DFT results

r2SCAN+U gives Ti7MnSr6Ba2O24 (space group Cmm2, #35) a mean electron effective mass of 1.90 electron masses. DFT (r2SCAN) predicts that UAg2Y2S6 (space group C2/m, #12) has a mean electron effective mass of 3.10 electron masses. r2SCAN+rVV10 predicts that C2H4N4O (space group P21/c, #14) has a mean electron effective mass of 7.20 electron masses. DFT (r2SCAN) gives In2TlIO8 (space group Cmmm, #65) a mean electron effective mass of 0.20 electron masses.